First-principles data

PET-OMat-S (machine-learned potential) predicts that Be3Zn2Se2Te3 (space group R3m) has a lowest optical phonon at the zone centre (negative if imaginary) of 37.62 cm⁻¹.
EAM (force field) gives D022 TaAl3 (space group I4/mmm) ((001) in-plane biaxial strain of -1%) a lowest optical phonon at the zone centre (negative if imaginary) of 105.5 cm⁻¹.
HSE06 gives La2BiO2 (space group I4/mmm) (shear strain of +1.12% between the [001] and [100] directions) a lowest optical phonon at the zone centre (negative if imaginary) of 56.41 cm⁻¹.
HSE06 predicts that TaW5 (space group Cmmm) has a lowest optical phonon at the zone centre (negative if imaginary) of 156.4 cm⁻¹.
MACE-MPA-0 (machine-learned potential) predicts that Pb2GeSSe2 (space group I4mm) has a lowest optical phonon at the zone centre (negative if imaginary) of -82.71 cm⁻¹.
PET-OMat-S (machine-learned potential) predicts that SrCa2O3 (space group P-3m1) has a lowest optical phonon at the zone centre (negative if imaginary) of 112.8 cm⁻¹, a mean lattice thermal conductivity at 300 K of 6.905 W/(m K), a lattice thermal conductivity across the c axis at 300 K of 7.161 W/(m K), a lattice thermal conductivity along the c axis at 300 K of 6.394 W/(m K) and a mean lattice thermal conductivity at 300 K with a single isotope of each element of 6.951 W/(m K).
r²SCAN predicts that monoclinic ZrO2 (space group P21/c) has a lowest optical phonon at the zone centre (negative if imaginary) of 101.9 cm⁻¹, a mean lattice thermal conductivity at 300 K of 10.41 W/(m K) and a mean lattice thermal conductivity at 300 K with a single isotope of each element of 10.52 W/(m K). Experimentally, it has a thermal conductivity of 7.1 W/(m K) (monoclinic, ceramic, 298 K, undoped).
PET-MAD-S 1.6 (machine-learned potential) predicts that SrHgSi (space group P63/mmc) (under uniaxial strain of +1.6% in the [0001] direction) has a lowest optical phonon at the zone centre (negative if imaginary) of 38.92 cm⁻¹.
EAM (force field) gives NiAu3 (space group P4/mmm) ((001) in-plane biaxial strain of -4.5%) a lowest optical phonon at the zone centre (negative if imaginary) of 56.65 cm⁻¹.
HSE06 gives ordered TiGa0.5Al1.5 (space group R-3m) a lowest optical phonon at the zone centre (negative if imaginary) of 78.49 cm⁻¹.
HSE06 predicts that BaRuNiAs2 (space group I-4m2) has a lowest optical phonon at the zone centre (negative if imaginary) of 88.00 cm⁻¹.
HISS gives NaAgAl2S4 (space group I-4) (+2% equibiaxial strain in (001), other strain components zero) a lowest optical phonon at the zone centre (negative if imaginary) of 60.94 cm⁻¹.
PBEsol gives Ga3Al2P3As2 (space group Imm2) (with the lattice vectors of In3Al2P3As2) a lowest optical phonon at the zone centre (negative if imaginary) of 63.68 cm⁻¹.
HSE06 predicts that KLuO2 (space group P63/mmc) (+2.25% shear strain between [1-100] and [11-20]) has a lowest optical phonon at the zone centre (negative if imaginary) of 39.87 cm⁻¹.
PBEsol predicts that NiPtCu8 (space group P2/m) has a lowest optical phonon at the zone centre (negative if imaginary) of 58.67 cm⁻¹.
vdW-DF-cx gives CuO (space group P42/mmc) a lowest optical phonon at the zone centre (negative if imaginary) of 152.2 cm⁻¹.